Computed values

Crystal  Case  Theory  Remark  Result
an antiparallel bilayer of PtSe2 on SnS2 in AbC BaC stacking  sites lettered from the bottom, anions in capitals, strained to a common lattice  optB86b-vdW  not checked against measurements  calculated energy band gap 0.23 eV
In-substituted polar orthorhombic ZrO2 with In on 6.25% of cation sites and 1.56% of the O sites vacant to compensate it  (111) film, +2% epitaxial strain, one Zr30In2O63 SQS supercell  HSE06 on r2SCAN+rVV10 geometries  not checked against measurements  calculated energy band gap (counting any defect levels) 5.00 eV
rutile cell of 8 TiO2 formula units with 2 Ti replaced with La and 2 H inserted interstitially  most stable ordering identified (P-1), optimized at zero stress  DD-PBE0 on r2SCAN+rVV10 geometries  not checked against measurements; the rutile cell is probably only metastable; the rutile cell is partly reconstructed  calculated energy band gap 4.51 eV
tetragonal (P42/nmc) Hf0.5Zr0.5O2 doped with 6.25 at.% Ce (cation basis)  Hf15Zr15Ce2O64 SQS supercell, one configuration, matched to the polar phase's (111) plane at +2% biaxial strain, own lowest-energy orientation  HSE06 on r2SCAN+rVV10 geometries  not checked against measurements; the tetragonal cell is distorted, and is tetragonal only on average  calculated energy band gap (counting any defect levels) 4.02 eV